Calculated properties

Compound & Case & Theory & Remark & Result \\
\hline
reaction MoH2Cp2* → MoH2(Cp)* + (Cp)* on Mo(110) precovered with 10.3 CO per nm² & surface cell area 1.75 nm² & r²SCAN+rVV10//rev-vdW-DF2 & the same calculation in rev-vdW-DF2 missed its lab check on clean surfaces' barriers; the saddle has no imaginary mode on a rigid slab; any barrier to entering the layer is left out & TS energy vs. gas-phase reactant -2.30 eV \\
interstitial oxygen in the Σ5 (310)[001] symmetrical tilt grain boundary of face-centred cubic Cu & 1 O per 0.20 nm² of GB, tension ⊥ GB, 0 K, fixed lateral cell, 40-site bicrystal, min. lateral size 3.6 Å, GB–GB distance 12 Å & r2SCAN & not checked against measurements & last normal stress before it first gives way 10.6 GPa \\
non-crystalline Ta₃N₅ & reaction Ta-N + H2 → Ta-H + H-N of one molecule with one Ta-N bond, one bond selected for low TS and product energies, r = 2.2 Å, CN(attacked Ta) = 6 N, CN(leaving N) = 3 Ta, angles to the bond at the leaving atom 94° and 172° & r²SCAN+rVV10 & a learned potential made the glass & calculated zone-center band gap of the bare supercell before adding the molecule 1.62 eV; calculated Γ-point band gap of the supercell in the pre-reaction complex 1.63 eV \\
wurtzite AlN with Mg on 16.7% of the cation sites and Zr on 16.7% of the cation sites & (0001) film at 0% biaxial strain, one quasi-random Al32Mg8Zr8N48 cell, uniform polarization reversal through the layered hexagonal structure & LDA & not checked against measurements & energy barrier for polarization reversal 218.5 meV per formula unit; ΔE(reversed − initial), same dopant site occupancy -6.6 meV per formula unit; switched charge density along c divided by two (P_s) 114.3 μC/cm² \\
bromine loss from adsorbed SiBr₂Cl (SiBr₂Cl* → SiBrCl* + Br*) on the Si/Ti-terminated C54-TiSi₂(131) slab with bulk axes a < b < c & - & harmonic transition-state theory on rev-vdW-DF2 & this method missed its lab check on barriers; the saddle is mainly another motion than the bond's breaking; further bonds break past the saddle & log₁₀ of the forward rate constant k_f (s⁻¹) at 200 °C 6.8; log₁₀ of the forward rate constant k_f (s⁻¹) at 300 °C 7.8; log₁₀ of the forward rate constant k_f (s⁻¹) at 400 °C 8.4; log10 of the reverse rate constant in s⁻¹ at 300 °C, per site at unit coverages -2.2 \\
Nb(110) (clean surface) & ordered monolayer of the carboxylic acid C19H38O2 (R-COOH → RCOO* + ½ H2, R = octadecyl), surface density 3.72 molecules per nm², 2 in each cell & r²SCAN+rVV10 on rev-vdW-DF2 geometries & not checked against measurements; a carboxylate has bent over, and binds through its carbon too & ΔE_rxn per molecule (vs uncoated surface + gas, negative if favourable) -5.06 eV \\
amorphous HfO₂ with 6.7×10¹⁴ OH/cm² & reaction O-H* + Ta(NtBu)(NEt2)3 → O-Ta(NtBu)(NEt2)2* + HNEt2 (first ligand exchange), 1.19 nm² surface cell & r²SCAN+rVV10 & crowded by its periodic images; one patch of a glass that a learned potential made & change in activation energy on including ZPE, with the adsorbed state as the initial state -0.08 eV; ΔZPE of the transition state relative to the separated reactants -0.07 eV \\
h-boron nitride & pair made of beryllium incorporated on the boron sublattice and beryllium incorporated on the boron sublattice (Be_B–Be_B), at the measured lattice, charge -1, spin 1/2, about C2 symmetry, nucleus: N with 2 B at 1.41 Å and 1 Be at 1.56 Å, 2.59 Å from the atom with the most spin, mean of 2 alike & DD-PBE0 on HSE06 geometries & - & ¹⁴N Fermi contact hyperfine constant 6.18 MHz; ¹⁴N anisotropic hyperfine constant b (A∥ = a + 2b) 2.57 MHz; ¹⁴N nuclear quadrupole coupling constant -1.87 MHz; spin density integrated over the atom's Voronoi cell 0.042 electrons \\